DFT results

r2SCAN on HSE06 geometries run on 4H-SiC [P63mc], P on Si's site next to interstitial N, 4H polytype, charge +1, spin 1/2, on the quasi-cubic site of Si, about C1 symmetry, nucleus: C with 1 P at 1.80 Å and 3 Si at 1.88 to 1.93 Å, 2.72 Å from the atom with the most spin (remark: in a test radical the isotropic part was over 25% off the all-electron value) finished: isotropic ¹³C hyperfine coupling constant = 19.9 MHz, anisotropic ¹³C HFC A_aniso (A∥ = A_iso + 2A_aniso) = 3.37 MHz